DFT results

orthorhombic IrAsTe (Pmn21, no. 31), (100) biaxial strain, ε∥ = +2%, ε⊥ = 0; SevenNet-0 (machine-learned potential); frequency of the lowest Γ-point optical mode (negative values denote imaginary frequencies): 53.27 1/cm
tetragonal Pt2Mn3 (P4/mmm, no. 123), uniaxial strain ε = -2% along [100]; r²SCAN (remark: not the ground state; doubtful); frequency of the lowest Γ-point optical mode (negative values denote imaginary frequencies): 50.44 1/cm
cubic Sn2Ag (Fm-3m, no. 225), -0.8% biaxial strain parallel to (111); vdW-DF; frequency of the lowest Γ-point optical mode (negative values denote imaginary frequencies): 60.47 1/cm
trigonal Pt3HfS8 (P-3m1, no. 164); rVV10; frequency of the lowest Γ-point optical mode (negative values denote imaginary frequencies): 22.08 1/cm
hexagonal GaKSi (P63/mmc, no. 194); PET-MAD-S 1.6+D3(BJ) (machine-learned potential); frequency of the lowest Γ-point optical mode (negative values denote imaginary frequencies): 58.94 1/cm
rhombohedral VTa2TiC3 (R3m, no. 160); SevenNet-0 (machine-learned potential); frequency of the lowest Γ-point optical mode (negative values denote imaginary frequencies): 88.58 1/cm
tetragonal InV2 (I4/mmm, no. 139), -3% biaxial strain parallel to (001); PET-MAD-S 1.6 (machine-learned potential); frequency of the lowest Γ-point optical mode (negative values denote imaginary frequencies): 172.4 1/cm
hexagonal V2GeN (P63/mmc, no. 194); HSE; frequency of the lowest Γ-point optical mode (negative values denote imaginary frequencies): 99.69 1/cm
monoclinic RuLu2LiO6 (P21/c, no. 14), -2.4% [010] uniaxial strain, lateral dimensions fixed; PET-OMat-S (machine-learned potential); frequency of the lowest Γ-point optical mode (negative values denote imaginary frequencies): 52.33 1/cm
hexagonal LiGeSb (P63mc, no. 186); GGA-PBEsol; frequency of the lowest Γ-point optical mode (negative values denote imaginary frequencies): 40.47 1/cm
YZrZn2 (Fm-3m); HSE; frequency of the lowest Γ-point optical mode (negative values denote imaginary frequencies): 130.2 1/cm
cubic Na2KAs (Fm-3m, no. 225); HSE12; frequency of the lowest Γ-point optical mode (negative values denote imaginary frequencies): 102.9 1/cm